CuAl (P212121, No. 19) was studied in r²SCAN, where its Cu–Al nearest-neighbor distance equals 2.47 Å.
TiV2O6 (Cm, No. 8) was studied in HSE06, where its magnitude of the largest V magnetic moment within atomic spheres equals 0.77 Bohr magnetons.